{"compound": "aluminum nitride (AlN)", "system": "Hf–O defect pair (HfAl–ON), charge -1, spin 1/2, about Cs symmetry, nucleus: Hf with 1 O at 2.08 Å and 4 N at 2.09 to 2.84 Å, part of the defect and with the most spin", "method": "hybrid DFT (HSE06)", "remark": "hardly checked against measurements for such a metal; the orbital term is left out, and may be large; the isotropic part lacks core polarization", "¹⁷⁷Hf HFC principal value A_ii (lowest in magnitude) [MHz]": -12.6, "¹⁷⁷Hf A-tensor eigenvalue of intermediate magnitude [MHz]": 14.6, "¹⁷⁷Hf HFC principal value A_ii (greatest in magnitude) [MHz]": 31.1}
{"compound": "monoclinic hafnium dioxide", "space_group": "P21/c", "system": "interstitial Ir (Ir_{i}), charge +2, spin 1/2, about Ci symmetry, nucleus: Hf with 7 O at 2.04 to 2.23 Å, 7.03 Å from the atom with the most spin, mean of 2 alike", "method": "hybrid DFT (HSE06)", "remark": "hardly checked against measurements for such a metal; the isotropic part lacks core polarization", "¹⁷⁷Hf HFC principal value A_ii (lowest in magnitude) [MHz]": 1.92, "¹⁷⁷Hf A-tensor eigenvalue of intermediate magnitude [MHz]": 1.97, "¹⁷⁷Hf HFC principal value A_ii (greatest in magnitude) [MHz]": 2.29}
{"compound": "hafnium orthosilicate (HfSiO4)", "space_group": "I41/amd", "system": "vanadium on the Hf site, charge -2, spin 3/2, about C2v symmetry, nucleus: Hf with 8 O at 2.06 to 2.31 Å, 3.44 Å from the atom with the most spin, mean of 2 alike", "method": "hybrid DFT (HSE06)", "remark": "hardly checked against measurements for such a metal; the isotropic part lacks core polarization", "¹⁷⁷Hf HFC principal value A_ii (lowest in magnitude) [MHz]": 1.79, "¹⁷⁷Hf A-tensor eigenvalue of intermediate magnitude [MHz]": 1.90, "¹⁷⁷Hf HFC principal value A_ii (greatest in magnitude) [MHz]": 2.14}
{"compound": "HZO (HfZrO4)", "space_group": "Pc", "system": "Ga–Sc defect pair (GaHf–ScHf), polar orthorhombic phase, Hf and Zr in alternate (001) planes, charge -1, spin 1/2, about C1 symmetry, nucleus: Hf with 7 O at 2.03 to 2.26 Å, 3.75 Å from the atom with the most spin", "method": "hybrid DFT (HSE06)", "remark": "this charge is never the stable one; the isotropic part lacks core polarization", "¹⁷⁷Hf HFC principal value A_ii (lowest in magnitude) [MHz]": -3.15, "¹⁷⁷Hf A-tensor eigenvalue of intermediate magnitude [MHz]": -3.42, "¹⁷⁷Hf HFC principal value A_ii (greatest in magnitude) [MHz]": -3.48}